DFT results

formula & space group & case & functional & conduction band minimum below the vacuum level [eV] \\
\hline
Y3CuSiS7 & P63 & (10-10) surface, ending in S over S and Y, from the bulk band edges & r2SCAN meta-GGA & 3.78 \\
matlockite-type BaClF & - & (101)-oriented surface, outermost layer Cl, subsurface F, from the bulk band edges & r2SCAN meta-GGA & 1.60 \\
tetradymite-type Sb2Te2Se & - & (0001)-oriented surface, outermost layer Te, subsurface Sb, from the bulk band edges & r²SCAN+rVV10 & 4.44 \\
La2Si3O9 & C2/m & (11-2) surface, ending in O over O and 2 O, from the bulk band edges & r2SCAN meta-GGA & 2.10 \\